First-principles data

[r2SCAN+rVV10] β′-NbRu (111)/rhombohedral KPrS2 (10-14): shortest interatomic distance across the interface = 2.42 angstrom, interface dipole potential = 1.50 eV
[HSE06 + spin-orbit coupling] junction between InxAl1−xAs (x = 0.5625) and InxGa1−xP (x = 0.8125) on InP(001): CBO (In0.8125Ga0.1875P − In0.5625Al0.4375As) = -0.078 eV, VBO (In0.5625Al0.4375As − In0.8125Ga0.1875P) = 0.153 eV, calculated bandgap of In0.5625Al0.4375As = 1.293 eV, calculated bandgap of In0.8125Ga0.1875P = 1.368 eV
[r2SCAN+rVV10 with HSE06 band edges] Ta (110) deposited on polar orthorhombic hafnia-type HfO2 (210): n-type barrier height = 1.92 eV
[r2SCAN+rVV10] Fm-3m LaS(100) on Pnma GeSe(100) (remark: this method failed a lab check: work of separation): ideal work of separation = 0.98 J/m^2
[r2SCAN+rVV10 with HSE06 band edges] trigonal Zr5Te6 (11-20) on orthorhombic Ba2ZnAs2 (010) (remark: this method failed a lab check: a barrier's change between two metals on one substrate): n-type barrier height = 0.07 eV, p-type barrier height = 1.05 eV
[HSE06 + spin-orbit coupling] junction between GaAs1−xSbx (x = 0.6875) and AlxGa1−xSb (x = 0.3125) on GaSb(001): CBO (Al0.3125Ga0.6875Sb − GaAs0.3125Sb0.6875) = 0.599 eV, VBO (GaAs0.3125Sb0.6875 − Al0.3125Ga0.6875Sb) = 0.084 eV, calculated bandgap of GaAs0.3125Sb0.6875 = 0.300 eV, calculated bandgap of Al0.3125Ga0.6875Sb = 0.984 eV
[r2SCAN+rVV10] trirutile MgSb2O6 (001)/chalcopyrite AgGaTe2 (101): ideal work of separation = 1.42 J/m^2, shortest interatomic distance across the interface = 1.86 angstrom, interface dipole potential = 1.42 eV
[r2SCAN+rVV10] Rh (111) deposited on Ta2C (01−11): separation between the metal and substrate slabs = 2.08 angstrom
[r2SCAN+rVV10] Cu3Au (111) deposited on polar orthorhombic hafnia-type HfO2 (110): separation between the metal and substrate slabs = 2.13 angstrom
[r2SCAN with HSE06 band edges] IrGa–GaN (0001) interface (remark: this method failed its lab check): n-type barrier height = 0.22 eV, p-type barrier height = 2.93 eV
[HSE06] In-for-Ga substitution at the Pd/GaN interface, Pd(001) on GaN(0001), 1.42·10¹⁴ at./cm² (remark: an idealized interface; the same calculation in r2SCAN failed its lab check on Si and Ge): E_rel (Ga site, GaN interior, main interface site = 0) = 0.96 eV, energy on the Ga site in the third GaN atomic layer relative to the main interface site = 0.77 eV, relative energy E_rel at the gallium site in the 1st atomic plane of GaN (main interface site taken as zero) = 0.00 eV
[r²SCAN] WSi2–ZnO (10-10) interface: specific interface energy γi = 1.80 J/m^2
[r²SCAN] film of CrNi on HfO2 (remark: a learned potential made the glass; this method failed a lab check: effective work function on HfO₂): Φm,eff = 4.203 eV
[r2SCAN with HSE06 band edges] ZrC on AlP(110) (remark: this method failed a lab check: a barrier's change between two contacts on one III–V crystal; this method failed a lab check: a barrier's change between two nitrides or other such compounds on Si or Ge): n-type barrier height = 0.53 eV, p-type barrier height = 1.73 eV
[r2SCAN+rVV10] hexagonal Zr3Al3C5 (0001)/orthorhombic Ge2ON2 (100) (remark: this method failed a lab check: work of separation): ideal work of separation = 3.56 J/m^2
[r2SCAN+rVV10 with HSE06 band edges] film of rocksaline MgMoN2 (0001) on monoclinic BiO2 (100): VBO (MgMoN2 − BiO2) = 1.47 eV, CBO (MgMoN2 − BiO2) = 0.44 eV